{"compound": "KTl3Co2Cl8", "space_group": "P-3m1", "method": "r²SCAN+U+rVV10", "absolute value of eQV_zz/h at the cobalt nucleus [MHz]": 13.9, "maximum cobalt nuclear quadrupole resonance (NQR) frequency [MHz]": 2.98}